Calculated properties

[RPBE+D3] Mg1 Si1 [P-1, triclinic], point defect Zn_Mg (site 2 of 3), 1 in every 18 substituted: density of electronic states g(E) within roughly 0.4 eV on either side of the Fermi level = 0.271 states/eV per atom
[GGA-PBE] hcp elemental silver [P6_3/mmc, hexagonal], point defect B_i⁰, 36-atom supercell at -0.75% (0001) epitaxial strain: density of electronic states g(E) within roughly 0.4 eV on either side of the Fermi level = 0.282 states/eV per atom
[r2SCAN meta-GGA] ordered TiGa0.5Al0.5 [Cmmm, orthorhombic], point defect V_Ga⁰, calculated in a cell of 32 atoms: density of electronic states g(E) within roughly 0.4 eV on either side of the Fermi level = 0.784 states/eV per atom
[GGA-PBE] ordered Hf0.5Zr0.5N [P-6m2, hexagonal]: density of electronic states g(E) within roughly 0.4 eV on either side of the Fermi level = 0.241 states/eV per atom
[GFN1-xTB (tight binding)] germanium carbide (GeC) [Imm2, orthorhombic], point defect H_i⁰, calculated in a cell of 30 atoms: density of electronic states g(E) within roughly 0.4 eV on either side of the Fermi level = 0.225 states/eV per atom
[GGA-PBEsol] Pt3Li3ZnGe [Pmm2]: density of electronic states g(E) within roughly 0.4 eV on either side of the Fermi level = 0.383 states/eV per atom
[r2SCAN meta-GGA] Hf5Zr3C2N6 [Pm]: density of electronic states g(E) within roughly 0.4 eV on either side of the Fermi level = 0.260 states/eV per atom, mixing enthalpy with respect to R-3m Hf4CN3 and R-3m Zr4CN3 = 4.270 meV atom⁻¹
[r2SCAN meta-GGA] Ag2 Cr3 Se6 Te1 [P-62m, hexagonal]: density of electronic states g(E) within roughly 0.4 eV on either side of the Fermi level = 0.389 states/eV per atom, spin polarization around the Fermi energy = 27.62 %, highest spin moment of any atom = 2.617 μB
[RPBE] Nb2AlC MAX phase, point defect H_i⁰, calculated in a cell of 32 atoms: density of electronic states g(E) within roughly 0.4 eV on either side of the Fermi level = 0.358 states/eV per atom
[GGA-PBE] Hf5Zr2N7 [Immm], Ta substituting for Hf (site 3 of 3), 20% Ta: density of electronic states g(E) within roughly 0.4 eV on either side of the Fermi level = 0.326 states/eV per atom
[r2SCAN meta-GGA] Cr1 Si2 V5 [P-4m2, tetragonal]: density of electronic states g(E) within roughly 0.4 eV on either side of the Fermi level = 1.064 states/eV per atom, mixing enthalpy with respect to Pm-3n V3Si and Pm-3n Cr3Si = -21.78 meV atom⁻¹
[GGA-PBE] Mo1 N1 Ti1 [P3m1, trigonal]: density of electronic states g(E) within roughly 0.4 eV on either side of the Fermi level = 0.459 states/eV per atom
[DFT-LDA] Ge1 Mo1 Si3 W1 [P4mm, tetragonal], point defect Nb_Mo, 1 in every 4 substituted: density of electronic states g(E) within roughly 0.4 eV on either side of the Fermi level = 0.201 states/eV per atom
[DFT-LDA] Co7 Fe9 [Pm-3m, cubic], point defect Pt_Fe (next to 8 Fe), 1 in every 18 substituted: density of electronic states g(E) within roughly 0.4 eV on either side of the Fermi level = 0.949 states/eV per atom, spin polarization around the Fermi energy = -52.12 %, net spin magnetisation per cell = 68.5 μB, highest spin moment of any atom = 2.579 μB
[GGA-PBEsol] Hf1 Mo1 Si1 [Pnma, orthorhombic], point defect Al_Si, 25% Al doping: density of electronic states g(E) within roughly 0.4 eV on either side of the Fermi level = 0.361 states/eV per atom
[PW91] Si3CGe2 [P3m1], P substituting for C, under +2.25% of biaxial strain in the (0001) plane (on the ordered crystal's own axes), 1 in 4: density of electronic states g(E) within roughly 0.4 eV on either side of the Fermi level = 0.139 states/eV per atom
[GGA-PBEsol] hR3-calcium disilicide, point defect V_Si⁰, calculated in a cell of 48 atoms (remark: doubtful: the average over energy may be far from the value at the Fermi level itself, and can even change the other way): density of electronic states g(E) within roughly 0.4 eV on either side of the Fermi level = 0.290 states/eV per atom
[DFT-LDA] Se4 Sn1 Ti1 [P-3m1, trigonal], point defect H_i⁰, calculated in a cell of 24 atoms: density of electronic states g(E) within roughly 0.4 eV on either side of the Fermi level = 0.288 states/eV per atom
[DFT-LDA] ScHfCo2In [Cmmm]: density of electronic states g(E) within roughly 0.4 eV on either side of the Fermi level = 0.970 states/eV per atom
[GGA-PBE] AlB2-type titanium diboride [P6/mmm, hexagonal], point defect Mo_Ti, 1 in every 8 substituted: density of electronic states g(E) within roughly 0.4 eV on either side of the Fermi level = 0.217 states/eV per atom
[GGA-PBE] C15 ZrV2 [Fd-3m, cubic]: density of electronic states g(E) within roughly 0.4 eV on either side of the Fermi level = 1.733 states/eV per atom
[GGA-PBE] Al2 Ta1 Ti1 [P2/m, monoclinic], point defect Ge_Al (next to 6 Al, 2 Ta and 4 Ti), 1 in every 18 substituted: density of electronic states g(E) within roughly 0.4 eV on either side of the Fermi level = 0.865 states/eV per atom
[r2SCAN meta-GGA] Ni3 Pd2 Pt3 Si4 [Pm, monoclinic], point defect As_Si (next to 2 Ni, 1 Pd and 4 Pt), 1 in every 8 substituted (remark: doubtful: the average over energy may be far from the value at the Fermi level itself, and can even change the other way): density of electronic states g(E) within roughly 0.4 eV on either side of the Fermi level = 0.208 states/eV per atom
[GGA-PBE] antimony (Sb) [C2/m, monoclinic], with +0.75% equibiaxial strain applied parallel to (11-20) (remark: doubtful): density of electronic states g(E) within roughly 0.4 eV on either side of the Fermi level = 0.178 states/eV per atom
[rVV10] δ-MoN [P63mc], neutral Mo vacancy (site 1 of 2), 32-atom cell: density of electronic states g(E) within roughly 0.4 eV on either side of the Fermi level = 0.434 states/eV per atom
[GGA-PBEsol] Co1 Mo1 Ta1 [P3m1, trigonal]: density of electronic states g(E) within roughly 0.4 eV on either side of the Fermi level = 1.080 states/eV per atom, spin polarization around the Fermi energy = -6.84 %, highest spin moment of any atom = 1.674 μB
[GGA-PBEsol] C2 Nb1 S4 Ta3, two-dimensional (2D) nanosheet: density of electronic states g(E) within roughly 0.4 eV on either side of the Fermi level = 0.255 states/eV per atom, E_mix (reference: Nb2CS2 and Ta2CS2 sheets of the same type) = -1.988 meV atom⁻¹
[WC] Ti3CN2 [Immm], neutral C vacancy, 30-atom cell: density of electronic states g(E) within roughly 0.4 eV on either side of the Fermi level = 0.348 states/eV per atom
[GGA-PBE] Al4 Au1 Co1 Mn2 [Pmmm, orthorhombic]: density of electronic states g(E) within roughly 0.4 eV on either side of the Fermi level = 0.537 states/eV per atom, spin polarization around the Fermi energy = -26.00 %, highest spin moment of any atom = 2.343 μB
[DFT-LDA] Cd3 S1 Se2 [P-3m1, trigonal], point defect P_S, 1 in every 4 substituted (remark: doubtful: the average over energy may be far from the value at the Fermi level itself, and can even change the other way): density of electronic states g(E) within roughly 0.4 eV on either side of the Fermi level = 0.325 states/eV per atom
[r²SCAN+SOC] Ge2 Si2 Ti3 W1 [Pm, monoclinic], point defect Zn_Si (next to 6 Si, 5 Ti and 1 W), 1 in every 8 substituted: density of electronic states g(E) within roughly 0.4 eV on either side of the Fermi level = 0.572 states/eV per atom
[GGA-PBE] Ag1 Al2 Pd1 [Fm-3m, cubic]: density of electronic states g(E) within roughly 0.4 eV on either side of the Fermi level = 0.207 states/eV per atom